Simulation summary

Compound & Symmetry & Theory & Energy relative to the composition-weighted average of Pb$_4$SSe$_3$ and Pb$_4$STe$_3$ in their R$\bar{3}$m forms [meV atom⁻¹] \\
\hline
ordered PbS₀.₂₅Te₀.₂₅Se₀.₅ & P2₁/m & HSE & 8.705 \\
Pb$_8$S$_2$Te$_5$Se & #10 & HSE & 4.796 \\